Within r²SCAN, the trigonal In3AgLa2 (10-13) surface (space group P3m1, No. 156) is found to have a surface energy of 0.95 J/m2.
the rhombohedral GdLaO2 (0001) surface (space group R-3m, No. 166) was studied in r²SCAN, where its surface energy equals 1.14 J/m2.